Simulation summary

Calculations on an antiparallel bilayer of GeI2 sliding from AbC AcB to AbC BaC stacking (sites lettered from the bottom, anions in capitals) with DFT (LDA) (remark: not checked against measurements) yield an in-plane lattice parameter a constrained to the monolayer value of 4.137 Å, a Δ(V_vac,top − V_vac,bottom) of -23.4 mV, a switchable 2D sheet polarization (half the size of the change in dipole per area normal to the plane) of 0.103 pC/m, a sliding energy barrier of 17.58 meV per unit cell, an areal sliding energy barrier of 1.186 meV/Å² and a maximum interlayer shear stress of 255 MPa. With r2SCAN+rVV10, we obtain for a bilayer of BiTeCl (Cl-Bi-Te from the bottom) on BiTeCl (Te-Bi-Cl from the bottom) sliding from AbC AcB to AbC BaC stacking (sites lettered from the bottom, anions in capitals) (remark: not checked against measurements) an in-plane lattice parameter a constrained to the monolayer value of 4.247 Å, a magnitude of the electrostatic potential step across a lone BiTeCl layer on this lattice of 0.980 V, a Δ(V_vac,top − V_vac,bottom) of 119.4 mV, a switchable 2D sheet polarization (half the size of the change in dipole per area normal to the plane) of 0.529 pC/m, an interlayer adhesion energy of 12.16 meV/Å² and a sliding energy barrier of 25.73 meV per unit cell. Calculations on monolayer In2Se2Te in the α-In2Se3 structure with atomic sequence Se–In–Se–In–Te from bottom to top (relaxed from a polar start, fourfold metal below and sixfold above) with DFT-r2SCAN (remark: not checked against measurements; another form is lower than the polar one) yield a lattice constant of 4.169 Å, a vertical centre-to-centre distance between the highest and lowest atoms of 6.86 Å, an out-of-plane offset of the central anion from the metals' mean height, positive upward of 0.437 Å, a perpendicular 2D polarization P_⊥ (positive from bottom to top) of -8.5 pC/m and a change in electrostatic potential from the vacuum below to the vacuum above of -0.960 V. With optB86b-vdW, we obtain for a bilayer of SnSSe (Se-Sn-S from the bottom) on ZrS2 sliding from AbC AbC to AbC BcA stacking (sites lettered from the bottom, anions in capitals, strained to a common lattice) (remark: not checked against measurements) a lattice constant of 3.700 Å, a Δ(V_vac,top − V_vac,bottom) of -66.4 mV and a switchable 2D sheet polarization (half the size of the change in dipole per area normal to the plane) of 0.294 pC/m. Calculations on a parallel bilayer of WSi2N4 sliding from AbBcBbA BcCaCcB to AbBcBbA CaAbAaC stacking (under a vertical pressure of 8 GPa, sites lettered from the bottom, anions in capitals) with optB86b-vdW (remark: not checked against measurements) yield an in-plane lattice parameter a constrained to the monolayer value of 2.908 Å, a Δ(V_vac,top − V_vac,bottom) of -738.0 mV, a switchable 2D sheet polarization (half the size of the change in dipole per area normal to the plane) of 3.267 pC/m, a maximum interlayer shear stress of 1587 MPa, a second-order 2D elastic constant C11 of a single sheet of 559.0 N/m and a second-order 2D elastic constant C12 of a single sheet of 156.9 N/m. Calculations on SnSSe on SnSe2 with the Se plane at the interface (Se-Sn-S upward), sliding from AbC AcB to AbC BaC stacking (sites lettered from the bottom, anions in capitals, strained to a common lattice) with r2SCAN+rVV10 (remark: not checked against measurements) yield a lattice constant of 3.774 Å, a biaxial lattice strain on SnSe2 of -1.08 %, a biaxial lattice strain of the SnSSe layer (Se-Sn-S upward from the bottom) of 1.02 %, a magnitude of the electrostatic potential step across a lone SnSSe layer on this lattice of 0.300 V, a Δ(V_vac,top − V_vac,bottom) of -17.3 mV and a switchable 2D sheet polarization (half the size of the change in dipole per area normal to the plane) of 0.077 pC/m. With r2SCAN+rVV10, we obtain for a bilayer of HfSSe (Se-Hf-S from the bottom) on GaSe sliding from AbbA BcA to AbbA CaB stacking (sites lettered from the bottom, anions in capitals, strained to a common lattice) (remark: not checked against measurements) a lattice constant of 3.720 Å, a biaxial lattice strain on GaSe of -0.84 %, a biaxial lattice strain of the HfSSe layer (Se-Hf-S upward from the bottom) of 0.89 %, a magnitude of the electrostatic potential step across a lone HfSSe layer on this lattice of 0.071 V, a Δ(V_vac,top − V_vac,bottom) of 82.7 mV and a switchable 2D sheet polarization (half the size of the change in dipole per area normal to the plane) of 0.366 pC/m. With optB86b-vdW, we obtain for a stack of α-In2Se3 (fourfold side up), α-In2Se3 (fourfold side down) and α-In2Se3 (fourfold side down) (bottom to top) in AcBbA CaAbC BcCaB stacking (sites lettered from the bottom, anions in capitals) (remark: not checked against measurements) an in-plane lattice parameter a constrained to the monolayer value of 4.047 Å.